Calculated properties

Task: estimate the ωB97X-D3(BJ) result for gaseous CrI⁻ (septet, anion of: chromium monoiodide) (remark: a ground state's spin is unsure).
Answer: Hirshfeld charge on the Cr atom -0.43 e, Hirshfeld charge on the I atom -0.57 e, Hirshfeld spin population on the Cr atom 5.87 and Hirshfeld spin population on the I atom 0.13

Q: What does ωB97X-D3(BJ) give for gaseous Cr(acac)2⁺ (quartet, cation of: bis(acetylacetonato)chromium)?
A: The Hirshfeld charge on the Cr atom is 0.77 e, the Hirshfeld charge on each acetylacetonato ligand is 0.12 e, the Hirshfeld spin population on the Cr atom is 2.81 and the Hirshfeld spin population on each acetylacetonato ligand is 0.10.

Task: estimate the ωB97X-D3(BJ) result for gaseous CrCl⁺ (quintet, cation of: chromium monochloride).
Answer: Hirshfeld charge on the Cr atom 1.12 e, Hirshfeld charge on the Cl atom -0.12 e, Hirshfeld spin population on the Cr atom 3.92 and Hirshfeld spin population on the Cl atom 0.08

Q: What does ωB97X-D3(BJ) give for gaseous Cr(OH)2⁻ (sextet, anion of: dihydroxochromium)?
A: The Hirshfeld charge on the Cr atom is 0.00 e, the Hirshfeld charge on each hydroxo ligand is -0.50 e, the Hirshfeld spin population on the Cr atom is 4.79 and the Hirshfeld spin population on each hydroxo ligand is 0.11.

Q: What does ωB97X-D3(BJ) give for gaseous CrO2HEt⁻ (doublet, rearranged, anion of: ethylhydridodioxochromium)?
A: The Hirshfeld charge on the Cr atom is 0.46 e, the Hirshfeld charge on each O atom is -0.49 e, the Hirshfeld spin population on the Cr atom is 1.06 and the Hirshfeld spin population on each O atom is -0.04.

Q: What does ωB97X-D3(BJ) give for gaseous CrO2F2⁺ (doublet, cation of: difluorodioxochromium)?
A: The Hirshfeld charge on the Cr atom is 1.07 e, the Hirshfeld charge on each O atom is 0.04 e, the Hirshfeld charge on each F atom is -0.08 e, the Hirshfeld spin population on the Cr atom is -0.55, the Hirshfeld spin population on each O atom is 0.80 and the Hirshfeld spin population on each F atom is -0.03.

Q: What does ωB97X-D3(BJ) give for gaseous CrI⁺ (quintet, cation of: chromium monoiodide)?
A: The Hirshfeld charge on the Cr atom is 0.83 e, the Hirshfeld charge on the I atom is 0.17 e, the Hirshfeld spin population on the Cr atom is 4.41 and the Hirshfeld spin population on the I atom is -0.41.

Q: What does ωB97X-D3(BJ) give for gaseous Cr(PF3)2 (name: bis(trifluorophosphine)chromium)?
A: The Hirshfeld charge on the Cr atom is 0.25 e, the Hirshfeld charge on each trifluorophosphine ligand is -0.13 e, the Hirshfeld spin population on the Cr atom is 3.97 and the Hirshfeld spin population on each trifluorophosphine ligand is 0.01.